Calculated properties

IrPt2Al3 in Fmmm / OFR2 / electronic DOS in a window of about ±0.4 eV centered on the Fermi energy: 0.225 states/eV per atom
TiAl3 in R-3m, neutral Al-on-Ti antisite, 36-atom cell / AM05 / electronic DOS in a window of about ±0.4 eV centered on the Fermi energy: 0.519 states/eV per atom